{"formula": "trigonal magnesium beryllium vanadium oxide MgBe₂V₂O₈", "sg": "P-3", "case": "temperature: 600", "xc": "Boltzmann equation in r2SCAN", "avg. lattice thermal conductivity (LTC) at 600 K with the r2SCAN meta-GGA [W/m-K]": 6.2, "r2SCAN BTE phonon thermal conductivity κph in the direction of poorest heat conduction at 600 K [W/m-K]": 5.14, "ratio of maximum to minimum directional lattice thermal conductivity at 600 K from the Boltzmann transport equation with the r2SCAN functional": 1.31, "mean phonon Γ/ω at 600 K (r2SCAN BTE) [%]": 2.8, "fractional contribution of intermode tunnelling to κph at T = 600 K from the phonon Boltzmann equation in r2SCAN [%]": 9}
{"formula": "monazite-type thorium(IV) silicate", "case": "temperature: 600", "xc": "Boltzmann equation in r2SCAN", "avg. lattice thermal conductivity (LTC) at 600 K with the r2SCAN meta-GGA [W/m-K]": 2.2, "r2SCAN BTE phonon thermal conductivity κph in the direction of poorest heat conduction at 600 K [W/m-K]": 1.96, "ratio of maximum to minimum directional lattice thermal conductivity at 600 K from the Boltzmann transport equation with the r2SCAN functional": 1.31, "mean phonon Γ/ω at 600 K (r2SCAN BTE) [%]": 3.9, "fractional contribution of intermode tunnelling to κph at T = 600 K from the phonon Boltzmann equation in r2SCAN [%]": 27}